ordered Ta₀.₅Nb₀.₅C (R-3m, No. 166), molybdenum incorporated on the niobium sublattice, 1 out of 7
functional: AM05
density of states within about 0.4 eV of the Fermi level: 0.339 states/eV per atom

NbBiC₂ (R3m, No. 160), two-dimensional crystal, thickness 1 layer
functional: PBE+D3(BJ)
remark: doubtful
electron affinity: 4.88 eV

InScYN₃ (100) surface (Imm2, No. 44), film 10.0 angstroms in thickness
functional: r2SCAN
surface energy: 2.30 J/m2

manganese(II) titanate-I, neutral antisite manganese on the titanium sublattice, vs. pure elements, 40 atoms/cell
functional: LDA
remark: doubtful: it includes the strain energy of another functional's geometry
formation energy: 4.47 eV